DFT results

Q: What does TM give for YPdZn [P31m]?
A: The density of states within about 0.4 eV of the Fermi level is 0.664 states/eV per atom.

Task: estimate the rev-vdW-DF2 result for V(Co) (q = 0) in tetragonal Al₂CoTa [#123] (cell size N_atoms = 32).
Answer: density of states within about 0.4 eV of the Fermi level 0.432 states/eV per atom

Task: estimate the HSE06 result for V(Zn) (q = 0) in hexagonal CaSiZn [#194] (cell size N_atoms = 24).
Answer: density of states within about 0.4 eV of the Fermi level 0.166 states/eV per atom

Q: What does PBEsol give for Co(Al) in cubic Al₂Pd [#225] (1-in-16 replacement)?
A: The density of states within about 0.4 eV of the Fermi level is 0.453 states/eV per atom, the spin polarisation near the Fermi level is -11.67 %, the net spin moment of the cell is 0.640 μB and the largest spin moment on one atom is 0.908 μB.

Q: What does HSE06 give for ScNbFeSi2 [C2/m]?
A: The density of states within about 0.4 eV of the Fermi level is 0.497 states/eV per atom.

Task: estimate the PBEsol result for a neutral W-on-Pt antisite in WCoPt [Imm2] (27-atom cell).
Answer: density of states within about 0.4 eV of the Fermi level 0.876 states/eV per atom

Task: estimate the HSEsol result for V(Ni) (q = 0) in trigonal Al₉Cu₂Ni₂Pt₂ [#164] (cell size N_atoms = 45).
Answer: density of states within about 0.4 eV of the Fermi level 0.194 states/eV per atom

Task: estimate the r2SCAN result for Ba4RhAu [P4/mmm].
Answer: density of states within about 0.4 eV of the Fermi level 0.651 states/eV per atom

Task: estimate the HSEsol result for Hf(Zr) (site 3 of 7) in monoclinic C₄N₄TaZr₇ [#6] (1-in-21 replacement).
Answer: density of states within about 0.4 eV of the Fermi level 0.235 states/eV per atom

Q: What does r2SCAN give for V(Sn) (q = 0) (site 2 of 2) in tetragonal Pt₁₂ScSn₃ [#123] (cell size N_atoms = 32)?
A: The density of states within about 0.4 eV of the Fermi level is 0.568 states/eV per atom.

Task: estimate the rVV10 result for orthorhombic IrRh₅VW [#38].
Answer: density of states within about 0.4 eV of the Fermi level 0.691 states/eV per atom

Task: estimate the optB88-vdW result for Geᵢ (q = 0) in hexagonal BaGe₄Pd₆ [#187] (cell size N_atoms = 33).
Answer: density of states within about 0.4 eV of the Fermi level 0.420 states/eV per atom

Task: estimate the r2SCAN+rVV10 result for Pd(Ni) (site 2 of 2) in trigonal Co₇CuNi₂ [#156] (12.5% Pd doping).
Answer: density of states within about 0.4 eV of the Fermi level 0.710 states/eV per atom, spin polarisation near the Fermi level -64.04 %, net spin moment of the cell 55.66 μB and largest spin moment on one atom 1.920 μB

Q: What does WC give for α-CTa₂ [#164]?
A: The density of states within about 0.4 eV of the Fermi level is 0.290 states/eV per atom.

Q: What does LDA give for a neutral S-on-C antisite in V2CS2 [P-3m1] (35-atom cell)?
A: The density of states within about 0.4 eV of the Fermi level is 0.465 states/eV per atom.

Q: What does HSE06 give for Ga(Pt) (next to 6 Pt, 3 Rh and 3 Ru) in trigonal PtRhRu₃ [#156] (16.7% Ga doping)?
A: The density of states within about 0.4 eV of the Fermi level is 0.749 states/eV per atom.

Q: What does PBEsol give for K(Sr) (12-fold site) in monoclinic Ge₂Pt₄Sr₃ [#12] (1-in-9 replacement)?
A: The density of states within about 0.4 eV of the Fermi level is 0.425 states/eV per atom.

Q: What does r2SCAN give for trigonal CSi₆Sn [#156] (remark: doubtful)?
A: The density of states within about 0.4 eV of the Fermi level is 0.132 states/eV per atom.

Task: estimate the MGGAC result for tetragonal AuIn₂Pd₅ [#139] (remark: doubtful).
Answer: density of states within about 0.4 eV of the Fermi level 0.415 states/eV per atom

Q: What does HSE06 give for monoclinic AgAuCo₂Sn₄ [#10]?
A: The density of states within about 0.4 eV of the Fermi level is 0.425 states/eV per atom.

Q: What does PBEsol give for Au(Ag) in orthorhombic AgIn₃Ni₂ [#65] (1-in-6 replacement)?
A: The density of states within about 0.4 eV of the Fermi level is 0.459 states/eV per atom.

Q: What does r2SCAN give for Sn(Al) (9-fold site) in tetragonal Al₅Pd [#140] (1-in-40 replacement)?
A: The density of states within about 0.4 eV of the Fermi level is 0.241 states/eV per atom.

Task: estimate the HSE06 result for tetragonal Au₃Ge₄InSr₂ [#115].
Answer: density of states within about 0.4 eV of the Fermi level 0.256 states/eV per atom

Task: estimate the LDA result for Hg substituting for Ag (next to 10 Ag and 2 Al) in Ag2Al [P2/m] (1 in 16).
Answer: density of states within about 0.4 eV of the Fermi level 0.259 states/eV per atom

Q: What does r2SCAN give for V(Nb) (q = 0) (site 1 of 3) in tetragonal Nb₅W₃ [#123] (cell size N_atoms = 32)?
A: The density of states within about 0.4 eV of the Fermi level is 0.956 states/eV per atom.

Task: estimate the r2SCAN result for HfTiTe4 [Imma].
Answer: density of states within about 0.4 eV of the Fermi level 0.340 states/eV per atom

Q: What does vdW-DF-C09 give for orthorhombic AsCuSe [#62]?
A: The density of states within about 0.4 eV of the Fermi level is 0.153 states/eV per atom.

Task: estimate the optB88-vdW result for Au(Mo) (site 2 of 2) in hexagonal MoN [#194] (1-in-16 replacement).
Answer: density of states within about 0.4 eV of the Fermi level 0.445 states/eV per atom

Task: estimate the LDA result for Mn(Mg) (site 2 of 4) in orthorhombic CuGaMg₆ [#38] (1-in-24 replacement).
Answer: density of states within about 0.4 eV of the Fermi level 0.375 states/eV per atom, spin polarisation near the Fermi level -12.15 %, net spin moment of the cell 3.356 μB and largest spin moment on one atom 3.555 μB

Q: What does HSE06 give for tetragonal Ta₂Ti [#139]?
A: The density of states within about 0.4 eV of the Fermi level is 1.330 states/eV per atom.

Task: estimate the PBEsol result for Mg(Zn) in hexagonal TaTi₂Zn₆ [#191] (1-in-18 replacement).
Answer: density of states within about 0.4 eV of the Fermi level 0.686 states/eV per atom

Q: What does PBEsol give for Oᵢ (q = 0) in tetragonal Ba₉Ca₂Sr [#123] (cell size N_atoms = 24)?
A: The density of states within about 0.4 eV of the Fermi level is 1.343 states/eV per atom.